Calculated properties

We ran Stillinger-Weber (force field) on ZnHgCd2TeSe2S (Pm) and found that its GH is 26.72 GPa, its Hill Young's modulus EH is 69.39 GPa, its highest Γ-point phonon frequency of the simulation cell is 409.4 cm⁻¹, its ΔE_mix vs. Pmm2 Cd2HgZnSe3S and Pmm2 Cd2HgZnTe3S is 8.472 meV/atom, its Poisson's ratio (Hill) is 0.298 and its polycrystalline longitudinal sound velocity is 3.873 km/s.
When Sn2RhIr3Ti2 (C222) is calculated with HSE06, the ΔHf is -0.85 eV per atom.
When Cu2LuLaO2S2 (P4mm) is calculated with PBEsol, the volume per atom is 15.2 Å³ per atom.
In the lab, Mg2SiO4 (forsterite, Pnma) shows a band gap of 7.8 eV. We ran r2SCAN+D3(BJ) on Mg2SiO4 (P-3m1) and found that its theoretical VBM–CBM gap is 5.72 eV.